Simulation summary

AlRhO3 [P63/mmc]
functional: r²SCAN
bulk over shear modulus: 2.08
longitudinal sound speed: 8.16 km/s
transverse sound speed: 4.41 km/s
mean sound speed: 4.92 km/s
Debye temperature: 683 K
minimum lattice thermal conductivity: 2.1 W/(m K)

Cu2MnCr3O8 [R-3m]
functional: r2SCAN+U
unscreened plasma energy of free electrons: 0.41 eV
least unscreened plasma energy over polarisations: 0.34 eV
lowest plasmon: 9.91 eV
sunlight absorbed by an opaque piece: 79 %
daylight through a 10 nm film: 73 %
width of hyperbolic range: 0.00 eV

TiTaMn2 [P4/mmm]
functional: r²SCAN
sizes of spin moments (with spin-orbit coupling, Ti): 0.36 μB
sizes of spin moments (with spin-orbit coupling, Ta): 0.23 μB
sizes of spin moments (with spin-orbit coupling, Mn): 0.74 μB
net spin moment (with spin-orbit coupling): 0.63 μB per formula unit

LaAgGa2 [Pnma]
functional: r²SCAN
colour CIELAB (L*): 82
colour CIELAB (a*): 1
colour CIELAB (b*): -2
colour CIELAB (C*): 2

BaCeNi2As2 [P-3m1]
functional: HSE06
sizes of the largest moments within atomic spheres (Ce): 0.94 μB

LaRhAg [Pmma]
functional: r²SCAN
colour CIELAB (L*): 78
colour CIELAB (a*): -1
colour CIELAB (b*): 5
colour CIELAB (C*): 5

Li2InSbS4 [P2/m]
functional: r2SCAN shifted to the HSE06 gap
refractive index at long wavelengths: 2.91
electronic permittivity: 8.45
refractive index at 589 nm: 3.43
birefringence at long wavelengths: 0.169
birefringence at 589 nm: 0.620
onset of direct absorption at 1 per μm: 2.13 eV

CsZnNpS3 [Cmcm]
functional: HSE06
calculated band gap: 1.71 eV

MgMnScS4 [C2/c]
functional: r²SCAN
elastic constant (C46): 0.0 GPa

DyPSeS3 [P-1]
functional: r2SCAN+rVV10
electrons per atom (filled shells, Dy 5d): 1.8
electrons per atom (filled shells, P 3p): 2.8
electrons per atom (filled shells, Se 4p): 4.4
band centre from the valence band top (filled shells, Se 4p): -1.95 eV
electrons per atom (filled shells, S 3p): 4.5
band centre from the valence band top (filled shells, S 3p): -2.44 eV

HfTi3N4 [Pm-3m]
functional: r²SCAN
reflectance (450 nm): 20 %
reflectance (550 nm): 75 %
reflectance (633 nm): 88 %
reflectance (650 nm): 89 %

manganese disulfate [R3]
functional: r2SCAN+U
nearest neighbours (S–O): 1.41 Å
nearest neighbours (Mn–O): 1.87 Å

CaAu6Al4 [P-6m2]
functional: r²SCAN
states at Fermi level with spin-orbit coupling: 0.30 per eV per atom

Y5S4 [R-3m]
functional: r²SCAN
interband ε2 (0.5 eV): 87
interband ε2 (0.75 eV): 55
interband ε2 (1 eV): 26
interband ε2 (1.25 eV): 17
interband ε2 (1.5 eV): 10
interband ε2 (2 eV): 4.5

Sr3Sn2N2 [I4/mmm]
functional: r²SCAN
resistivity times mean free path along worst axis: 133 ×10⁻¹⁶ Ω m²

C5H7ClN2O3S [P21/c]
functional: r2SCAN+rVV10
electrons per atom (filled shells, N 2p): 3.9
band centre from the valence band top (filled shells, N 2p): -4.97 eV
electrons per atom (filled shells, S 3p): 1.5
band centre from the valence band top (filled shells, S 3p): -6.16 eV
electrons per atom (filled shells, Cl 3p): 5.0
band centre from the valence band top (filled shells, Cl 3p): -2.49 eV